Computed values

Q: What does r²SCAN give for ZrSn2O6 [Pca2_1]?
A: The ε_elec from r2SCAN is 4.34.